RPBE predicts that a regular Hf-O bond near the interface of HfO2/nitrided SiO2 on Si(001) (1.1 Å into the amorphous SiO2 from interface 2, the first interface of SiO2 with HfO2, total charge 0, reaction: Hf-O + H2O → Hf-OH + H-O) (remark: one path at one site in one model; the end is hardly a minimum; no saddle lies above both ends; not checked against measurements) has a reverse barrier of 0.00 eV.

RPBE//r²SCAN+rVV10 predicts that the etch step (*N)SiF3 + HF(g) + NH3(g) → *NH + NH3(g) + SiF4(g) (HF breaking the last Si-N back bond, with NH3 as the proton's relay; once the site has reacted with 2 HF; the site also has a dative bond to *NH2) on amorphous Si3N4 with NH2 and NH surface densities of 4.3 and 4.3 nm⁻² (target Si starting with three Si–F bonds (1.61, 1.61, 1.63 Å) and two Si–N bonds (1.73, 2.15 Å), 1.73 Å bond severed, in-plane cell area 1.16 nm²) (remark: r2SCAN+rVV10 missed its lab check on barriers; a higher saddle may lie on the way; its edge-sharing tetrahedra may be unusually reactive; one patch of a glass that a learned potential made; one site of one small amorphous model; the by-product is still bonded; the surface is metastable, as it has a lower form) has a reverse barrier (from the adsorbed products) of 1.35 eV.

HISS gives a gallium dangling bond back-bonded to three nitrogen atoms near the interface of HfO2 with the (0001) surface of GaN (0.7 Å into the GaN from interface 1, the Ga face, (0001), of GaN against HfO2, total charge 0, reaction: Ga• + H2 → Ga-H + H) (remark: one path at one site in one model; the end was held apart, and is no minimum; the released atom ends up bonded, not free; a doubtful saddle; no saddle lies above both ends; not checked against measurements) a reverse barrier of 0.00 eV.

HISS predicts that an Ga3≡N• dangling bond near the Al2O3/GaN(0001) interface (1.0 Å into the GaN from interface 2, the N face, (000-1), of GaN against Al2O3, total charge 0, reaction: N• + H2 → N-H + H) (remark: one path at one site in one model; not checked against measurements) has a reverse barrier of 0.52 eV.

HSE predicts that a Si dangling bond (backed by three O) near the interface of SiO2 on Si(001) (model 2) (2.6 Å into the amorphous SiO2 from interface 1, total charge 0, reaction: Si-H → bare Si + H on a nearby anion) (remark: one path at one site in one model; the products have a lower arrangement; this method missed its lab check) has a reverse barrier of 0.90 eV and a reaction energy (final less initial state) of 2.73 eV.

HSE06-D3(BJ)//r²SCAN+rVV10 predicts that the reaction SiH4(g) → SiH3* + H* (dissociative adsorption) at two neighbouring rebonded atoms at a step's foot (bare Si and bare Si) on clean vicinal Si(001)-2×1 with rebonded SB steps (periodic surface cell, 4.73 nm²) (remark: r2SCAN+rVV10 missed its lab check on barriers; a structure isn't fully relaxed; the steps were kept buckled, though a level form with spins is lower in some methods) has a reverse barrier of 2.12 eV.

HSE06-D3(BJ)//r²SCAN+rVV10 predicts that the etch step *La + *OH + HBr(g) → *La-Br + H2O(g) (HBr turning OH into H2O) on hydroxylated hexagonal La2O3(0001), with 10.0 OH per nm² (1.20 nm^2 surface supercell) (remark: not checked against measurements; a higher saddle may lie on the way; a lower path may exist; the saddle covers only a later part of the step; the saddle covers only part of the step; the saddle may be that of another motion; the surface has many forms, and lower ones may exist; the surface is metastable, as it has a lower form) has a reverse barrier (from the adsorbed products) of 0.12 eV.

HSE predicts that a Ga dangling bond (two As and one O neighbours) near the interface of Al2O3 on Ga-terminated GaAs(001) (0.5 Å into the GaAs from interface 2, the lower cation-terminated (001) face of GaAs against Al2O3, total charge 0, reaction: Ga• + H2O → Ga-OH + H) (remark: one path at one site in one model; the released atom ends up bonded, not free; the products have a lower arrangement; not checked against measurements) has a reverse barrier of 0.55 eV.